First-principles data

Zn4FeSc2Ge2 (#139), ISPIN = 1 by PBEsol => volume 16.3 Å³ per atom
NiLi8 (I4/mmm) by r2SCAN => density 1.242 g/cm³, mean distance from the Ni site to its 12 nearest neighbours 2.745 Å